DFT results

When CoPd (space group Cmmm) is calculated with DFT (r2SCAN), the states at the Fermi level is 0.93 per eV per atom. We ran DFT (r2SCAN) on Sr3Zn8 (space group Immm) and found that its states at the Fermi level is 0.61 per eV per atom. We ran DFT (r2SCAN) on La3RhZn (space group C2/m) and found that its states at the Fermi level is 0.71 per eV per atom. We ran DFT (r2SCAN) on TaRuIrGa (space group I-4m2) and found that its states at the Fermi level is 0.25 per eV per atom. We ran DFT (r2SCAN) on Sr3Pt4In2 (space group C2/m) and found that its states at the Fermi level is 0.46 per eV per atom. When Sr2AgIn5 (space group Cmcm) is calculated with DFT (r2SCAN), the states at the Fermi level is 0.39 per eV per atom. When Hf2FePt9 (space group P4/mmm) is calculated with DFT (r2SCAN), the states at the Fermi level is 0.34 per eV per atom. When TiSb (space group P213) is calculated with DFT (r2SCAN), the states at the Fermi level is 0.53 per eV per atom. We ran DFT (r2SCAN) on Nb2Pd3Cu (space group P4/mmm) and found that its states at the Fermi level is 0.74 per eV per atom. We ran DFT (r2SCAN) on antiperovskite Ti3AlC and found that its states at the Fermi level is 0.53 per eV per atom. When NaAgRhCl6 (space group P-31c) is calculated with DFT (r2SCAN), the states at the Fermi level is 0.51 per eV per atom. We ran DFT (r2SCAN) on β-Ti3Au (space group Pm-3n) and found that its states at the Fermi level is 0.85 per eV per atom.